DFT results

## corundum (Al2O3), interstitial C atom, lowest-energy structure taken separately for each charge
r²SCAN results
remark: a doubtful state; not checked against measurements
lowest principal value of the defect elastic dipole, q = -2, Fermi energy at the valence-band maximum (expansion positive): 3.1 eV
middle of the three eigenvalues of the elastic dipole P, charge state q = -2, Fermi level pinned at the VBM, P > 0 for expansion: 32.8 eV
largest principal value of the elastic dipole tensor in charge state -2 with the Fermi level at the VBM (positive for lattice expansion): 38.2 eV

## baddeleyite-type HfO2, pair made of substitutional S on the O site and substitutional Lu on the Hf site, lowest-energy structure taken separately for each charge
DD-r2SCAN results
remark: not checked against measurements
lowest principal value of the defect elastic dipole, q = -1, Fermi energy at the valence-band maximum (expansion positive): 1.0 eV
middle of the three eigenvalues of the elastic dipole P, charge state q = -1, Fermi level pinned at the VBM, P > 0 for expansion: 15.7 eV
largest principal value of the elastic dipole tensor in charge state -1 with the Fermi level at the VBM (positive for lattice expansion): 29.5 eV

## 4H-SiC (P63mc), P on Si's site next to vanadium (V, which isn't a vacancy) on Si's site, in its lowest form at each charge
r²SCAN results
remark: the pair may not be bound; not checked against measurements
lowest principal value of the defect elastic dipole, q = +2, Fermi energy at the valence-band maximum (expansion positive): -8.9 eV
middle of the three eigenvalues of the elastic dipole P, charge state q = +2, Fermi level pinned at the VBM, P > 0 for expansion: 3.1 eV
largest principal value of the elastic dipole tensor in charge state +2 with the Fermi level at the VBM (positive for lattice expansion): 5.7 eV

## wurtzite GaN (P63mc), pair made of substitutional Sn on the Ga site and substitutional Cd on the Ga site, lowest-energy structure taken separately for each charge
HSEsol results
remark: not checked against measurements
algebraically smallest eigenvalue of P_ij, the elastic dipole tensor, in the 0 charge state (positive if the crystal expands): 17.7 eV
intermediate eigenvalue of the elastic dipole tensor in charge state 0 (positive for lattice expansion): 18.9 eV
largest principal value of the elastic dipole tensor in charge state 0 (positive for lattice expansion): 19.1 eV